Computed values

1. tetragonal InRhCa2Ba (P4/mmm): r2SCAN meta-GGA real relative permittivity (n² − k²) at 633 nm 0.67, imaginary part of the dielectric function at 633 nm 12
2. monoclinic GaRhZr2 (P21/m): r2SCAN meta-GGA real relative permittivity (n² − k²) at 633 nm -0.83, imaginary part of the dielectric function at 633 nm 19
3. tetragonal CoSrSi (P4/nmm): r2SCAN+rVV10 real relative permittivity (n² − k²) at 633 nm -1.8, imaginary part of the dielectric function at 633 nm 9.5
4. rhombohedral SnAu4Ag2Ca (R-3m): r2SCAN meta-GGA real relative permittivity (n² − k²) at 633 nm -17, imaginary part of the dielectric function at 633 nm 22
5. Ca4Rh7Sn6 (Im-3m): r2SCAN meta-GGA real relative permittivity (n² − k²) at 633 nm -0.64, imaginary part of the dielectric function at 633 nm 20
6. rhombohedral Ru3Sc3Pa (R3m): r2SCAN meta-GGA real relative permittivity (n² − k²) at 633 nm 11, imaginary part of the dielectric function at 633 nm 25
7. monoclinic RhNi2Se6 (C2/m): r2SCAN+rVV10 real relative permittivity (n² − k²) at 633 nm -6.5, imaginary part of the dielectric function at 633 nm 21
8. monoclinic Cu4Mg7La3 (C2/m): r2SCAN meta-GGA real relative permittivity (n² − k²) at 633 nm -11, imaginary part of the dielectric function at 633 nm 15
9. trigonal Ir2RuCo2 (P-3m1): r2SCAN meta-GGA real relative permittivity (n² − k²) at 633 nm -21, imaginary part of the dielectric function at 633 nm 39
10. cubic GaAuNb3 (P213): r2SCAN meta-GGA real relative permittivity (n² − k²) at 633 nm 0.37, imaginary part of the dielectric function at 633 nm 30
11. cubic Co3YC (Pm-3m): r2SCAN meta-GGA real relative permittivity (n² − k²) at 633 nm 11, imaginary part of the dielectric function at 633 nm 24
12. orthorhombic GaIrNb2 (Pmmm): r2SCAN meta-GGA real relative permittivity (n² − k²) at 633 nm 4.0, imaginary part of the dielectric function at 633 nm 21
13. tetragonal NiMg3 (P42/mnm): r2SCAN meta-GGA real relative permittivity (n² − k²) at 633 nm -4.0, imaginary part of the dielectric function at 633 nm 18
14. tetragonal PbIn2La (P4/mmm): r2SCAN meta-GGA real relative permittivity (n² − k²) at 633 nm -18, imaginary part of the dielectric function at 633 nm 21
15. orthorhombic In4IrSr (Cmcm): r2SCAN meta-GGA real relative permittivity (n² − k²) at 633 nm -7.9, imaginary part of the dielectric function at 633 nm 19
16. monoclinic Ga3PdY3 (C2/m): r2SCAN meta-GGA real relative permittivity (n² − k²) at 633 nm -2.8, imaginary part of the dielectric function at 633 nm 13